First-principles data

In2O3 (Ia-3) with Nb on 1.56% of the In sites (4.8×10²⁰ cm⁻³), periodic array of neutral dopants, site beside 6 O, at the undoped r2SCAN lattice, site symmetry 2, no spin-orbit coupling / r2SCAN (remark: not checked against measurements; the Fermi level is uncertain) / height of the Fermi level above the conduction band bottom: 1.181 eV
CdTe (F-43m) with Al on 6.25% of the Cd sites (9.0×10²⁰ cm⁻³), periodic array of neutral dopants, at the undoped r2SCAN+rVV10 lattice, no spin-orbit coupling / TASK on r2SCAN geometries (remark: not checked against measurements; the sampled k-points may miss some valleys) / Fermi level relative to the conduction band minimum of the undoped host at the same electron concentration with a jellium background: 1.040 eV
β-Ga2O3 (C2/m) with 4.17% Ta occupancy of the Ga sublattice (N_Ta = 1.6×10²¹ cm⁻³), periodically repeated neutral dopants, site with 6 O neighbors and point symmetry m, r2SCAN lattice constants of the pristine host, no SOC / TASK on r2SCAN geometries (remark: not checked against measurements; the band is ill-defined, so it's taken as rigid; dopant states pin the Fermi level, so the carrier count is an estimate) / height of the Fermi level above the conduction band bottom: 1.088 eV
GaSb (space group F-43m) doped with Sn to 1.1×10²¹ cm⁻³ (6.25% substitution of Ga), ordered doping with neutral centers, lattice parameters constrained to undoped r2SCAN+rVV10 values, excluding spin-orbit coupling / TASK on r2SCAN geometries (remark: not checked against measurements; the sampled k-points may miss some valleys) / Fermi level relative to the conduction band minimum of the undoped host at the same electron concentration with a jellium background: 0.682 eV
GaP (F-43m) with Si on 1.56% of the Ga sites (3.9×10²⁰ cm⁻³), periodic array of neutral dopants, at the undoped r2SCAN lattice, no spin-orbit coupling / TASK on r2SCAN geometries (remark: not checked against measurements) / height of the Fermi level above the conduction band bottom for rigid-band doping of the pure crystal to the same free-electron density: 0.146 eV / Fermi-level density of states N(EF) for the same number of electrons in rigid host bands: 4.2e+21 per eV per cm³
GaAlAs2 (P-4m2) with Si on 6.25% of the Ga sites (6.8×10²⁰ cm⁻³), ordered alloy, periodic array of neutral dopants, at the undoped r2SCAN lattice, no spin-orbit coupling / LAK on r2SCAN geometries (remark: not checked against measurements; the sampled k-points may miss some valleys) / height of the Fermi level above the conduction band bottom: 0.393 eV
Zn2SnO4 (P4122) with Sb on 3.12% of the Zn sites (7.7×10²⁰ cm⁻³), periodic array of neutral dopants, site beside 4 O, at the undoped r2SCAN lattice, site symmetry 2, no spin-orbit coupling / LAK on r2SCAN geometries (remark: not checked against measurements) / height of the Fermi level above the conduction band bottom for rigid-band doping of the pure crystal to the same free-electron density: 0.945 eV / Fermi-level density of states N(EF) for the same number of electrons in rigid host bands: 1.5e+21 per eV per cm³
Br-doped γ-InSe (space group R3m), 3.12% Br on the Se sublattice, 5.3×10²⁰ cm⁻³, bulk layered crystal, periodic array of neutral dopants, site bound to 3 In within the top half of its layer (z axis), at the pristine r2SCAN+rVV10 lattice, dopant on a 3m site, spin-orbit coupling not included / r2SCAN on r2SCAN+rVV10 geometries (remark: not checked against measurements; another form is close in energy, and other methods may prefer it; the sampled k-points may miss some valleys) / Fermi level relative to the conduction band minimum of the undoped host at the same electron concentration with a jellium background: 0.770 eV
cubic ZnS (F-43m) with I on 3.12% of the S sites (8.0×10²⁰ cm⁻³), periodic array of neutral dopants, at the undoped r2SCAN lattice, no spin-orbit coupling / HSE06 on r2SCAN geometries (remark: not checked against measurements) / height of the Fermi level above the conduction band bottom for rigid-band doping of the pure crystal to the same free-electron density: 1.032 eV / Fermi-level density of states N(EF) for the same number of electrons in rigid host bands: 2.6e+21 per eV per cm³
InAlP2 (P-4m2) with 6.25% of the P sites occupied by Se (1.4×10²¹ cm⁻³), neutral dopants arranged periodically in an ordered alloy, fixed undoped r2SCAN cell, without spin-orbit interaction / r2SCAN (remark: not checked against measurements) / height of the Fermi level above the conduction band bottom for rigid-band doping of the pure crystal to the same free-electron density: 0.377 eV / Fermi-level density of states N(EF) for the same number of electrons in rigid host bands: 7.2e+21 per eV per cm³
BP (space group F-43m) doped with S to 2.7×10²¹ cm⁻³ (6.25% substitution of P), periodic dopants in charge state q = 0, undoped lattice parameters from r2SCAN, w/o SOC / LAK on r2SCAN geometries (remark: not checked against measurements) / Fermi level relative to the conduction band minimum of the undoped host at the same electron concentration with a jellium background: 0.462 eV
wurtzite CdSe (P63mc) with In on 2.78% of the Cd sites (4.9×10²⁰ cm⁻³), periodic array of neutral dopants, at the undoped r2SCAN+rVV10 lattice, no spin-orbit coupling / LAK on r2SCAN geometries (remark: not checked against measurements) / Fermi level relative to the conduction band minimum of the undoped host at the same electron concentration with a jellium background: 1.017 eV